r²SCAN+D3(BJ) run on C₆F₈O₄ (P1̄, no. 2), at 6 GPa (remark: without LO-TO splitting) finished: ω_max(Γ) = 1834 cm^-1
PET-OMat-S (machine-learned potential) run on Y₄PdAl₃ (Pmm2, no. 25) finished: bulk modulus B_0 = 63 GPa
HSE12 run on ordered NaSbSe₀.₅S₁.₅ (R3̄m, no. 166) (remark: doubtful: the cell's symmetry or starting geometry may have kept it from a lower structure) finished: computed band gap = 1.60 eV
r²SCAN run on NbRuFeIn (F4̄3m, no. 216), (001) biaxial strain, ε = +1.5% finished: ρ = 9.835 g/cm³, nearest-neighbor distance averaged over all atoms = 2.715 Å, shortest In nearest-neighbour distance = 2.715 Å, first-shell In bond distance (max.) = 2.715 Å, strain perpendicular to the (001) plane = -1.217 %
r²SCAN+D3(BJ) run on Br (elemental bromine) (C2/m, no. 12), at 4 GPa finished: lattice parameter along the a axis = 6.479 Å, unit cell dimension b = 3.650 Å, c-axis length = 4.965 Å, ρ = 4.919 g/cm³, nearest-neighbor distance averaged over all atoms = 2.339 Å, shortest Br nearest-neighbour distance = 2.339 Å; vs experimental value: Br2 (solid, Cmce) at ambient pressure: density = 4.073 g/cm³ (265.84 K)
EAM (force field) run on PtCo₃Ni (R3m, no. 160), uniaxial [010] strain of -0.75% finished: V/N = 11.8 Å3/atom
PET-OMat-S (machine-learned potential) run on TiWCo₆ (Fm3̄m, no. 225) finished: formation energy = -0.18 eV per atom
Stillinger-Weber (force field) run on Hg₆S₅Te (C2, no. 5) finished: V/N = 26.4 Å3/atom
HSE06 run on Ca2SnO4 (Pbam) finished: computed band gap = 4.53 eV; vs experimental value: band gap = 5.05 eV
optB88-vdW run on Cu₅O₈ (F4̄3m, no. 216) finished: net spin moment = 0.36 μB/atom
r²SCAN run on GeSi5 (P3m1), +2.4% uniaxial strain along [11-20] finished: V/N = 20.8 Å3/atom
MACE-MPA-0 (machine-learned potential) run on Ni₂CoAl₃ (P4/mmm, no. 123) finished: formation energy = -0.64 eV per atom
r²SCAN run on Sr₂YO₃ (P3̄m1, no. 164), P3m1 site ordering, fraction of unlike pairs = 33% finished: near-Fermi-level density of states (DOS, window half-width ≈ 0.4 eV) = 0.225 states/eV per atom, energy relative to the P3̄m1 ordering with 33% unlike pairs = 0.000 meV atom⁻¹
PBEsol run on ZrCo₃Ge₂Si₂ (Pm, no. 6) finished: near-Fermi-level density of states (DOS, window half-width ≈ 0.2 eV) = 0.687 states/eV per atom, G_VRH = 52.00 GPa, Young's modulus E in the Hill approximation = 140.8 GPa, ν (Hill average) = 0.354, aggregate compressional wave velocity V_P = 5.631 km/s, polycrystalline shear wave velocity = 2.678 km/s
EAM (force field) run on Co₄Fe (R3̄m, no. 166) finished: stiffness matrix element C44 = 45.55 GPa, ν (Hill average) = 0.356, aggregate compressional wave velocity V_P = 5.214 km/s, polycrystalline shear wave velocity = 2.468 km/s, Debye temperature derived from elastic moduli = 369.4 K
HSE06+D3(BJ) run on MoW3Te8 (Cm) (remark: doubtful: it includes the strain energy of another functional's geometry) finished: formation energy = -0.15 eV per atom
LDA run on PbS (lead monosulfide) (P6₃mc, no. 186), (0001) biaxial strain, ε = +2% (remark: doubtful: the gap is so narrow that the bands may be crossed or inverted) finished: computed band gap = 0.14 eV; vs experimental value: PbS (phase not stated): band gap = 0.4 eV (298 K, depends on assumed effective masses, p-n junction measurements)
revTPSS run on La₂Rh₄FeAs₃ (P4̄m2, no. 115) finished: net spin moment = 0.30 μB/atom
HSE06 run on half-Heusler LiInSi finished: computed minimum direct band gap = 1.331 eV
PBEsol run on Pb₂Mg₅S₄Se₃ (R3m, no. 160) finished: computed band gap = 0.84 eV
HSE06 run on MnNi₃Se₂S₂ (Cmm2, no. 35), in the CoNi₃Se₂S₂ lattice finished: near-Fermi-level density of states (DOS, window half-width ≈ 0.2 eV) = 0.334 states/eV per atom
BEEF-vdW run on Ti₆Cd₂C (Fm3̄m, no. 225) finished: computed band gap = 0.00 eV
MGGAC run on IrAg₂Cu₂Al₅ (Cm, no. 8) finished: computed band gap = 0.00 eV
PBEsol run on Sr₃HfSnO₇ (I4mm, no. 107) finished: electron band mass = 0.43 mₑ
HSE06 run on BaPbHgO₂Br₂ (Cm, no. 8) finished: bulk modulus B_0 = 29 GPa
HSE06 run on CaMg₅Se₆ (C2/m, no. 12), (100) biaxial strain, ε = -0.8% finished: lattice parameter along the a axis = 6.813 Å, unit cell dimension b = 11.67 Å, c-axis length = 6.731 Å, ρ = 4.176 g/cm³, nearest-neighbor distance averaged over all atoms = 2.692 Å, shortest Se nearest-neighbour distance = 2.650 Å
r²SCAN run on IrNiAg₃Ru₂ (Cm, no. 8) finished: ρ = 12.28 g/cm³, nearest-neighbor distance averaged over all atoms = 2.625 Å, lattice parameter along the a axis = 8.933 Å, unit cell dimension b = 2.731 Å, c-axis length = 8.644 Å, conventional unit-cell parameter β = 95.23 °
B3LYP run on CuCdAlSe3 (Cm) finished: computed band gap = 1.71 eV
PBEsol run on TaTiSi (P-62m) finished: near-Fermi-level density of states (DOS, window half-width ≈ 0.2 eV) = 0.843 states/eV per atom
PET-OMat-S (machine-learned potential) run on La₈Sb₃As₂S₃ (C2/m, no. 12) finished: V/N = 30.2 Å3/atom
PBEsol run on Ba₂Cu₂ZnO₂S₂ (I4/mmm, no. 139) finished: electron band mass = 0.18 mₑ
HSE06+D3 run on C6H2Ga2Cl2O4 (P-1), +0.8% uniaxial strain along [100] finished: computed band gap = 2.29 eV